Q: What does PET-OMat-S (machine-learned potential) give for CeYAg4In2 (P4/mmm)?
A: The ΔH$_{mix}$ relative to CeAg$_{2}$In (Fm$\bar{3}$m) and YAg$_{2}$In (Fm$\bar{3}$m) is 1.943 meV/atom.

Task: estimate the DFT-HSE06 result for Ba$_{2}$UCoO$_{6}$ (#225).
Answer: largest on-site spin moment 2.680 μ_B

Q: What does DFT-PBEsol give for a Mn-for-Fe substitution in iron(III) phosphate (#20) (1 out of 4) (remark: not the ground state)?
A: The total magnetization of the cell is 19 μ_B and the largest on-site spin moment is 3.752 μ_B.

Task: estimate the DFT-r2SCAN result for an IrCo(10$\bar{1}$1) slab (#164) (8.8 Å thin film).
Answer: magnetization M 1.15 μ_B/atom

Task: estimate the DFT (LDA) result for a Ta$_{10}$W(001) slab (#12) (18.5 Å thin film) (remark: doubtful: it includes the strain energy of another functional's geometry).
Answer: surface formation energy 3.25 J/m2

Task: estimate the PET-OMat-S (machine-learned potential) result for Ni3Ge4 (C2/m).
Answer: minimum optical phonon frequency ω$_{min}$ at the Γ point (imaginary modes negative) 109.4 cm^-1

Q: What does DFT-PBEsol give for a Zr-for-Ta substitution in TaMoN (#129) (1 out of 8)?
A: The energy of substitution is -1.23 eV.

Task: estimate the DFT-PBEsol result for a LaHS$_{2}$(110) slab (#11) (10.1 Å thin film).
Answer: ionization potential (IP) 4.25 eV

Task: estimate the DFT-r2SCAN result for the neutral H interstitial in ruthenium metal (36 atoms per supercell, pure elements as reference).
Answer: energy of formation 0.34 eV

Task: estimate the GFN1-xTB (tight binding) result for a B-for-C substitution (site 1 of 4) in ordered Si$_{3.5}$Ge$_{1.5}$C$_{2}$ (#1) (1 out of 8).
Answer: DOS near E$_{F}$ (about ±0.4 eV) 0.110 states/eV per atom

Task: estimate the TPSSh result for KNaCdSnS4 (C2).
Answer: photon energy at which the absorption coefficient reaches 10 μm⁻¹ 3.745 eV, R at 589 nm 14.57 %, n(589 nm) 2.235, imaginary refractive index (589 nm) 0.000, n(193 nm) 2.164 and imaginary refractive index (193 nm) 1.547

Q: What does DSH give for neutral interstitial Hg in Ag$_{2}$HgBr$_{2}$I$_{2}$ (#3) (28-site supercell) (remark: doubtful)?
A: The computed largest spacing between adjacent energy levels near the Fermi level is 2.190 eV.

Task: estimate the DFT-r2SCAN result for a Ga-for-Al substitution (next to 8 Al and 4 Ti) in TiTaAl$_{4}$ (#119) (1 out of 16).
Answer: energy of substitution -0.03 eV

Task: estimate the DFT-HSE06 result for a Nb-for-Zr substitution in Zr$_{2}$TiIn (#123) (1 out of 16).
Answer: DOS near E$_{F}$ (about ±0.4 eV) 0.797 states/eV per atom

Q: What does DFT-HSE06 give for a dilithium peroxide(11$\bar{2}$0) slab (#187) (7.8 Å thin film)?
A: The average distance from each atom to its closest neighbor is 1.711 Å, the z$_{max}$ − z$_{min}$ of the slab's atomic positions is 6.053 Å and the shortest nearest-neighbor distance is 1.477 Å.

Q: What does r2SCAN-L give for a Pb-for-As substitution in SrPd$_{2}$SnAs (#67) (1 out of 6)?
A: The DOS near E$_{F}$ (about ±0.4 eV) is 0.491 states/eV per atom.

Task: estimate the HSEsol result for a neutral Y vacancy in Ca$_{5}$Y$_{3}$S$_{8}$ (#166) (32-site supercell).
Answer: DOS near E$_{F}$ (about ±0.4 eV) 0.180 states/eV per atom

Task: estimate the BLYP result for NiGaSi$_{2}$O$_{6}$ (#146).
Answer: DOS near E$_{F}$ (about ±0.4 eV) 0.308 states/eV per atom, spin polarisation near the Fermi level -75.76 % and largest on-site spin moment 1.234 μ_B

Task: estimate the HSE03 result for an ordered Ga$_{0.2}$Al$_{0.8}$Sb(100) slab (#119) (4.4 Å thin film).
Answer: electron affinity χ 3.60 eV

Task: estimate the DFT-r2SCAN result for an Al$_{2}$NP(11$\bar{2}$0) slab (#160) (5.2 Å thin film).
Answer: surface formation energy 0.89 J/m2

Q: What does DFT-r2SCAN give for a Mo-for-Cu substitution in anti-ReO3 cuprous nitride (1 out of 24)?
A: The energy of substitution is 2.14 eV.

Task: estimate the DFT-PBEsol result for La$_{2}$PtAl (#160).
Answer: mean atomic volume 23.8 Å³ per atom

Task: estimate the DFT-HSE06 result for Ti$_{7}$C$_{2}$N$_{5}$ (#166).
Answer: E$_{form}$ -1.63 eV atom⁻¹

Q: What does r2SCAN+D3(BJ)-ATM give for the (100) surface of Ca2AlF8 (C2/m) (8.8 Å film)?
A: The DOS near E$_{F}$ (about ±0.2 eV) is 0.925 states/eV per atom.